Na2SnTeO6 (space group P21/c); r2SCAN (on a learned potential's structures, which DFT didn't relax again where its forces were small, with any size correction from that potential's own relaxations) (remark: here with no correction for the supercell's size); copper interstitial migration energy along the most favorable pathway: 0.514 eV
magnesium orthotellurate (space group R-3); r2SCAN (on a learned potential's structures, which DFT didn't relax again where its forces were small, with any size correction from that potential's own relaxations); copper interstitial migration energy along the most favorable pathway: 0.853 eV
magnesite (magnesium carbonate) (space group R-3c); r2SCAN+U (on a learned potential's structures, which DFT didn't relax again where its forces were small, with any size correction from that potential's own relaxations); copper interstitial migration energy along the most favorable pathway: 0.753 eV
Ba2CoTeO6 (space group C2/m); r2SCAN+U (on a learned potential's structures, which DFT didn't relax again where its forces were small, with any size correction from that potential's own relaxations); copper interstitial migration energy along the most favorable pathway: 0.82 eV